[rev-vdW-DF2//r2SCAN+rVV10] fluorine-passivated α-Al₂O₃(0001) with 10.2 fluorine atoms per nm², reaction Al* + F* + H(Me2amd)(g) → Al(Me2amd)* + HF(g) (Me2amd = N,N'-dimethylacetamidinate) at a top Al atom (originally bonded to 3 F and 3 O), restructured surface, 1.37 nm² supercell (remark: not checked against measurements; the starting site has a lower form; the surface has many rebuilt forms, and lower ones may exist): ligand-uptake reaction energy = -1.06 eV
[HSE06-D3(BJ)//r2SCAN+rVV10] LaF₃(0001), reaction LaBr2* + F* + HBr(g) → LaBr3* + HF(g) at a top La atom (originally bonded to 9 F), surface unit cell of 1.33 nm² (remark: not checked against measurements): ligand-uptake reaction energy = -0.38 eV
[RPBE//r2SCAN+rVV10] HfF₄(100), reaction Hf(C2H5)3* + F* + Zn(C2H5)2(g) → Hf(C2H5)4* + ZnF(C2H5)(g) at a top Hf atom (originally bonded to 6 F), surface unit cell of 1.52 nm² (remark: not checked against measurements): ligand-uptake reaction energy = 1.81 eV
[RPBE//r2SCAN+rVV10] amorphous-phase AlOF, reaction Al(HCOO)2* + F* + HCOOH(g) → Al(HCOO)3* + HF(g) at a top Al atom (originally bonded to 4 F and 2 O), restructured surface, 1.39 nm² supercell (remark: not checked against measurements; a state may be metastable; one site of one small amorphous model): ligand-uptake reaction energy = 1.25 eV
[r2SCAN+rVV10] CuCl₂(001), reaction Cu(hfac)* + Cl* + Hhfac(g) → Cu(hfac)2* + HCl(g) at a top Cu atom (originally bonded to 4 Cl), surface unit cell of 1.67 nm² (remark: not checked against measurements; a lower magnetic state may exist; its electronic state is in doubt): ligand-uptake reaction energy = 0.22 eV
[RPBE//r2SCAN+rVV10] SnF₄(001), reaction Sn(CH3)3* + F* + Al(CH3)3(g) → Sn(CH3)4* + AlF(CH3)2(g) at a top Sn atom (originally bonded to 6 F), surface unit cell of 1.65 nm² (remark: not checked against measurements; a state is an ion pair, not a neutral adsorbed molecule; a state may be metastable): ligand-uptake reaction energy = -0.58 eV
[HSE06-D3(BJ)//r2SCAN+rVV10] clean wurtzite ZnO(101̄0) surface, reaction Zn(hfac)* + Hhfac(g) → Zn(hfac)2* + H* (on O) at a top Zn atom (originally bonded to 3 O), surface unit cell of 1.34 nm² (remark: not checked against measurements; a state may be metastable; crowded by its periodic images): ligand-uptake reaction energy = -1.66 eV
[RPBE//r2SCAN+rVV10] amorphous HfO2 with 6.7 F per nm², reaction Hf* + F* + CH4(g) → Hf(CH3)* + HF(g) at a top Hf atom (originally bonded to 5 F and 1 O), 1.19 nm² cell (remark: not checked against measurements; one patch of a glass that a learned potential made; the surface is metastable, as it has a lower form): ligand-uptake reaction energy = 2.33 eV